Calculated properties

Q: What does HSE06 on r2SCAN geometries give for an O atom (neighbours Ga at 1.85 Å (which has 4 O), Ga at 1.87 Å (4 O), In at 2.25 Å (3 O); 2.93 Å from the defect) at an O vacancy holding one H (charge 0; as H on metal; the missing O was bonded to 2 In and 1 Zn; nearest metals In at 1.8 Å, In at 2.0 Å, In at 2.6 Å, Ga at 3.2 Å and Ga at 3.3 Å) in amorphous InGaZnO4 quenched at 270 K/ps (remark: not checked against measurements; a learned potential made the glass; this form is never the stable one in HSE06)?
A: The oxygen-17 isotropic hyperfine coupling (HFC) is -72.9 MHz, the ¹⁷O hyperfine tensor eigenvalue closest to zero is -62.1 MHz, the principal ¹⁷O hyperfine coupling constant of intermediate magnitude is -62.2 MHz and the principal value of A(¹⁷O) with the largest magnitude is -94.4 MHz.